{"compound": "clean Ru(0001)", "system": "reaction C5H7N2* + H2O → IMe + OH* at a full inhibitor layer of 1,3-dimethylimidazol-2-ylidene (bound by IMe → C5H7N2* + ½ H2; 3.8 per nm²), supercell area 1.57 nm², p_gas = 10 Pa", "method": "transition-state theory on optB88-vdW//r2SCAN+rVV10", "remark": "r2SCAN+rVV10 missed its lab check on layers' densities and losses; may be too slow, as its settled product isn't used; the loss may only thin the layer; with estimated vibrations", "log10 of the site-normalised net rate (s⁻¹) at 150 °C, parallel reactions not considered": -15.3, "log10 of the site-normalised net rate (s⁻¹) at 250 °C, parallel reactions not considered": -10.8, "log10 of the site-normalised net rate (s⁻¹) at 350 °C, parallel reactions not considered": -7.8, "log10 of the site-normalised net rate (s⁻¹) at 450 °C, parallel reactions not considered": -5.8}
{"compound": "OH-terminated amorphous HfO2 (6.7 OH nm⁻²)", "system": "reaction O-H* + Hf(NMe2)4 → O-Hf(NMe2)3* + HNMe2 (Hf(NMe2)4 = tetrakis(dimethylamido)hafnium) at a full inhibitor layer of benzotriazole (bound by benzotriazole + OH* → C6H4N3* + H2O; 4.2 per nm²), supercell area 1.19 nm², p_gas = 10 Pa", "method": "transition-state theory on optB88-vdW//r2SCAN+rVV10", "remark": "not checked against measurements; a higher saddle may lie on the way; a surface atom is drawn up, over an unknown barrier; an unconfirmed saddle; one patch of a glass that a learned potential made; with estimated vibrations", "log10 of the site-normalised net rate (s⁻¹) at 150 °C, parallel reactions not considered": -31.5, "log10 of the site-normalised net rate (s⁻¹) at 250 °C, parallel reactions not considered": -26.5, "log10 of the site-normalised net rate (s⁻¹) at 350 °C, parallel reactions not considered": -23.1}
{"compound": "bare TiN(100) slab", "system": "reaction C5HF6O2* + H2 → Hhfac + H* at a full inhibitor layer of hexafluoroacetylacetone (enol) (bound by Hhfac → C5HO2F6* + ½ H2; 2.8 per nm²), supercell area 1.78 nm², p_gas = 10 Pa", "method": "transition-state theory on r2SCAN+rVV10", "remark": "this method missed its lab check on layers' densities and losses; a higher saddle may lie on the way; an unconfirmed saddle; an upper limit; its electronic state is in doubt; other bonds change too; the loss may only thin the layer", "log10 of the site-normalised net rate (s⁻¹) at 150 °C, parallel reactions not considered": -24.2, "log10 of the site-normalised net rate (s⁻¹) at 250 °C, parallel reactions not considered": -17.7, "log10 of the site-normalised net rate (s⁻¹) at 350 °C, parallel reactions not considered": -13.4, "log10 of the site-normalised net rate (s⁻¹) at 450 °C, parallel reactions not considered": -10.3}
{"compound": "bare Cu(111)", "system": "reaction Ru(C6H6)(chd) → C12H13Ru* + H* (by C-H scission; Ru(C6H6)(chd) = (benzene)(1,3-cyclohexadiene)ruthenium) at a full inhibitor layer of butanethiol (bound by BuSH → C4H9S* + ½ H2; 6.1 per nm²), 1.48 nm² cell, gas at 10 Pa", "method": "transition-state theory on rev-vdW-DF2//r2SCAN+rVV10", "remark": "not checked against measurements; a surface atom is drawn up, over an unknown barrier; from a constrained structure, not a true saddle; the final products' energy is unknown; with estimated vibrations", "log10 of the site-normalised net rate (s⁻¹) at 150 °C, parallel reactions not considered": -49.4, "log10 of the site-normalised net rate (s⁻¹) at 250 °C, parallel reactions not considered": -40.1, "log10 of the site-normalised net rate (s⁻¹) at 350 °C, parallel reactions not considered": -33.7}